[r2SCAN on r2SCAN+rVV10 geometries] amorphous SiO2 with one OH group to six Si (modelled as Si36O75H6), one HCl molecule, at one cell's bottleneck, in a ring of 7 Si and 7 O atoms, centred 2 Å from the nearest atom of the undisturbed glass, closest contact H to O 1.82 Å (remark: not checked against measurements; the glass is a bond-switching model; a lower path may be missing): barrier to permeation (highest point of the easiest path through the glass, relative to the free gas) = 1.75 eV, barrier to diffusion (highest point of the easiest path through the glass, relative to the lowest site) = 1.99 eV
[PBE0-D3(BJ) on r2SCAN+rVV10 geometries] a-Si:H (10% H, H12Si108 cell), one N2 molecule, bottleneck in one amorphous cell, ringed by 16 Si atoms, centred 1.34 Å from the closest atom of the unperturbed matrix, shortest contact d(N–H) = 2.07 Å (remark: not checked against measurements; a learned potential made the glass; for the intact gas, which may also react with the glass): barrier to permeation (highest point of the easiest path through the glass, relative to the free gas) = 1.60 eV, barrier to diffusion (highest point of the easiest path through the glass, relative to the lowest site) = 1.50 eV
[PBE0-D3(BJ) on r2SCAN+rVV10 geometries] a-SiOₓ (x = 1.5, Si44O66 model), one H2O molecule, in the ring of 7 Si and 6 O forming one cell's limiting constriction, whose centre lies 1.92 Å from the nearest atom of the undistorted network, shortest contact 1.60 Å for H···O (remark: not checked against measurements; the glass is a bond-switching model): barrier to permeation (highest point of the easiest path through the glass, relative to the free gas) = 0.30 eV, barrier to diffusion (highest point of the easiest path through the glass, relative to the lowest site) = 0.85 eV
[r2SCAN on r2SCAN+rVV10 geometries] a-Si3N4, one Kr atom, in the ring of 6 Si and 6 N forming one cell's limiting constriction, whose centre lies 1.71 Å from the nearest atom of the undistorted network, shortest contact 2.45 Å for Kr···N (remark: not checked against measurements; a learned potential made the glass; bonds of the glass change): barrier to permeation (highest point of the easiest path through the glass, relative to the free gas) = 9.06 eV, barrier to diffusion (highest point of the easiest path through the glass, relative to the lowest site) = 7.03 eV
[r2SCAN+rVV10] OSG network (SiCOH) of composition Si32C16O48H32 whose bridging units are 25% CH2, one HCl molecule, diffusion bottleneck in a single cell, its center 2.03 Å from the closest atom of the guest-free glass, closest contact d(H–O) = 1.89 Å (remark: not checked against measurements; the glass is a bond-switching model; what the saddle joins is unconfirmed; the barrier is only a lower bound for its path): barrier to permeation (highest point of the easiest path through the glass, relative to the free gas) = 0.22 eV, barrier to diffusion (highest point of the easiest path through the glass, relative to the lowest site) = 0.72 eV, zero-point correction to the barrier to permeation = 0.06 eV
[r2SCAN+rVV10] hydrogenated a-C containing 36 atom % H (C96H54 supercell), one Ar atom, bottleneck in one amorphous cell, ringed by 24 C atoms, centred 1.72 Å from the closest atom of the unperturbed matrix, shortest contact d(Ar–H) = 2.09 Å (remark: not checked against measurements; the glass is a bond-switching model): barrier to permeation (highest point of the easiest path through the glass, relative to the free gas) = 1.59 eV, barrier to diffusion (highest point of the easiest path through the glass, relative to the lowest site) = 1.87 eV, zero-point correction to the barrier to permeation = 0.02 eV
[rev-vdW-DF2 on r2SCAN+rVV10 geometries] amorphous Si30B8O72 (borosilicate glass, 4 B : 15 Si), one Ar atom, in the ring of 8 Si and 8 O forming one cell's limiting constriction, whose centre lies 2.04 Å from the nearest atom of the undistorted network, shortest contact 2.73 Å for Ar···O (remark: not checked against measurements; the glass is a bond-switching model): barrier to permeation (highest point of the easiest path through the glass, relative to the free gas) = 1.04 eV, barrier to diffusion (highest point of the easiest path through the glass, relative to the lowest site) = 1.29 eV
[r2SCAN+rVV10] amorphous organosilicate dielectric (SiCOH) containing one -CH3 group per silicon atom (simulated as Si22C22O33H66), one HF molecule, diffusion bottleneck in a single cell, its center 0.51 Å from the closest atom of the guest-free glass, closest contact d(H–O) = 1.57 Å (remark: not checked against measurements; the glass is a bond-switching model; a lower path may be missing): barrier to permeation (highest point of the easiest path through the glass, relative to the free gas) = -0.16 eV, barrier to diffusion (highest point of the easiest path through the glass, relative to the lowest site) = 0.42 eV, zero-point correction to the barrier to permeation = 0.08 eV
[PBE0-D3(BJ) on r2SCAN+rVV10 geometries] hydrogenated amorphous silicon-carbon alloy (a-SiC:H) with 42 at.% H (model composition Si40C44H60), one He atom, diffusion bottleneck in one simulation cell, ring of 12 Si + 12 C, center 1.6 Å from the nearest unperturbed host atom, closest contact d(He–H) = 1.82 Å (remark: not checked against measurements; the glass is a bond-switching model): barrier to permeation (highest point of the easiest path through the glass, relative to the free gas) = 0.56 eV, barrier to diffusion (highest point of the easiest path through the glass, relative to the lowest site) = 0.54 eV
[r2SCAN+rVV10] B/P co-doped amorphous silica (3 B and 2 P per 14 Si, Si28B6P4O75 supercell), one N2 molecule, bottleneck of a single cell, ring of 9 Si + 2 B + 11 O, center 1.99 Å from nearest unperturbed host atom, min. contact N–B 2.56 Å (remark: not checked against measurements; the glass is a bond-switching model): barrier to permeation (highest point of the easiest path through the glass, relative to the free gas) = 0.92 eV, barrier to diffusion (highest point of the easiest path through the glass, relative to the lowest site) = 1.20 eV, zero-point correction to the barrier to permeation = 0.05 eV
[r2SCAN on r2SCAN+rVV10 geometries] low-density amorphous SiO2, one CH4 molecule, in the ring of 10 Si and 10 O forming one cell's limiting constriction, whose centre lies 2.79 Å from the nearest atom of the undistorted network, shortest contact 2.42 Å for H···O (remark: not checked against measurements; the glass is a bond-switching model): barrier to permeation (highest point of the easiest path through the glass, relative to the free gas) = 0.20 eV, barrier to diffusion (highest point of the easiest path through the glass, relative to the lowest site) = 0.30 eV
[PBE0-D3(BJ) on r2SCAN+rVV10 geometries] phosphosilicate glass with one P to eight Si (modelled as Si32P4O74), one H2O molecule, at one cell's bottleneck, in a ring of 7 Si, 2 P and 9 O atoms, centred 2.13 Å from the nearest atom of the undisturbed glass, closest contact H to O 1.72 Å (remark: not checked against measurements; the glass is a bond-switching model): barrier to permeation (highest point of the easiest path through the glass, relative to the free gas) = 0.06 eV, barrier to diffusion (highest point of the easiest path through the glass, relative to the lowest site) = 0.57 eV